Calculated properties

We ran r2SCAN+rVV10 on a TlSe(100) slab (space group Fm-3m) and found that its surface formation energy is 0.36 J m-2. When an ErOsIr(121) slab (space group Imma) is calculated with r²SCAN, the surface formation energy is 2.32 J m-2. When the (111) surface of Ta4Ga2N (space group P4/mmm) is calculated with r²SCAN, the surface formation energy is 1.91 J m-2. We ran r²SCAN on a Hf6PtAlSb(0001) slab (space group P-6) and found that its surface formation energy is 1.93 J m-2. When a tetragonal perovskite SrTaO2N(111) slab is calculated with r²SCAN, the surface formation energy is 1.20 J m-2. When a Ti3P(100) slab (space group P42/n) is calculated with r²SCAN, the surface formation energy is 2.15 J m-2. We ran r²SCAN on a V4N(01-11) slab (space group P3121) and found that its surface formation energy is 2.62 J m-2. We ran r²SCAN on a PbGe15O32(110) slab (space group Cmmm) and found that its surface formation energy is 1.01 J m-2. When the (11-20) surface of Hf6BSb2 (space group P-62m) is calculated with r²SCAN, the surface formation energy is 1.79 J m-2. When a Cd3Zn13O2S14(201) slab (space group P-4m2) is calculated with r²SCAN (remark: may be polar), the surface formation energy is 0.60 J m-2. We ran r²SCAN on the (311) surface of SrLaScSiO6 (space group F-43m) (remark: may be polar) and found that its surface formation energy is 1.99 J m-2. We ran r²SCAN on a TaNb6W3(10-1) slab (space group P21/m) and found that its surface formation energy is 2.71 J m-2. When the (120) surface of Na3CuTa4O12 (space group Pm) is calculated with r²SCAN, the surface formation energy is 1.11 J m-2. We ran r²SCAN on the (150) surface of Hf3P (space group I-4) and found that its surface formation energy is 2.08 J m-2. We ran DFT-LDA on the (100) surface of TmNi2RuBe2 (space group Cmmm) (no spin) and found that its surface formation energy is 2.56 J m-2. When a Zr3Te(110) slab (space group I-4) is calculated with r²SCAN, the surface formation energy is 1.31 J m-2.